DFT results

* TiNbP2 [P-3m1]: optB88-vdW atomic volume 16 Å^3/atom